Computed values

r²SCAN ΔSCF on r²SCAN+rVV10 geometries run on hydroxylated α-cristobalite SiO₂(101) (single silanols, 4.9 OH/nm²), C atom (in C6H16HfN2; bonded to 2 H, N and C; one of 2 alike) of the adsorbed product of the step O-Hf(NEtMe)3* + H → O-Hf(NEtMe)2* + HNEtMe (earlier: Hf(NEtMe)4 binds at O-H and loses NEtMe as HNEtMe), coverage 0.61 × 10¹⁴ cm⁻² (remark: its lab check passed, but had no case like this; the product may have lower forms) finished: core-level C 1s binding energy (from the vacuum level of the adsorbate-free surface, calibrated to one measured line) = 290.84 eV